{"compound": "AsS2", "space_group": "No. 2", "method": "r2SCAN+rVV10 shifted to the HSE06 gap", "computed absorption onset relative to the band gap [eV]": 0.17, "optical absorption edge at 10 μm⁻¹ (direct transitions only) [eV]": 2.69, "α_direct at λ = 589 nm [per μm]": 0.00, "ideal solar cell efficiency for a 0.5 μm thick absorber with direct absorption only [%]": 11.7}
{"compound": "Sr4HfZr3O12", "space_group": "No. 2", "method": "r2SCAN", "average partial charge on strontium by Bader partitioning [e]": 1.62, "average partial charge on hafnium by Bader partitioning [e]": 2.68, "average partial charge on zirconium by Bader partitioning [e]": 2.65, "average partial charge on oxygen by Bader partitioning [e]": -1.42}